| Compound | Symmetry | System | Theory | Remark | Result |
|---|---|---|---|---|---|
| Cs4CrSe4 | I-42m | - | DFT (PBEsol) | doubtful | mean electron effective mass 2.00 m_e |
| Li4PbP2 | R-3m, No. 166 | - | DFT (LDA) | - | density of states within about 0.2 eV of the Fermi level 0.326 states/eV per atom |
| V4C2SnPb | P-6m2, No. 187 | - | DFT (r2SCAN) | - | formation energy -0.35 eV/atom |
| AgInSeTe | R3m | +2.4% biaxial strain in the (0001) plane | hybrid DFT (HSE06) | - | density of states within about 0.2 eV of the Fermi level 0.173 states/eV per atom |
| W2Ru5Ni | Amm2, No. 38 | - | PET-OMat-S (machine-learned potential) | - | lowest optical phonon at the zone centre (negative if imaginary) 91.36 cm⁻¹ |
| HfNbC2 | P4/mmm, No. 123 | - | DFT (PBEsol) | - | calculated band gap 0.00 eV |
| Sb4As2TeS3 | Cm, No. 8 | +0.8% uniaxial strain along [010] | r²SCAN+D3(BJ) | - | energy relative to the unstrained cell 0.345 meV/atom; uniaxial stress, positive in tension 0.534 GPa |
| In2Ga3As2P3 | Imm2 | - | DFT (PBEsol) | - | mean electron effective mass 0.05 m_e |